Calculated properties

We ran HSE06 on r2SCAN geometries on a Ga atom (bonded to 4 O at 1.80 to 1.89 Å) in amorphous InGaZnO4 (cooled at 3 K/ps) (defect-free, quenched sample 4) (remark: such values missed their lab check; a learned potential made the glass) and found that its ⁷¹Ga quadrupolar coupling constant C_Q is -20.1 MHz.